Computed values

| formula | space group | functional | remark | magnetic moment per atom [μB/atom] |
|---|---|---|---|---|
| Fe6 Ga1 Mn1 | P$\bar{6}$m2, hexagonal | WC | doubtful | 0.70 |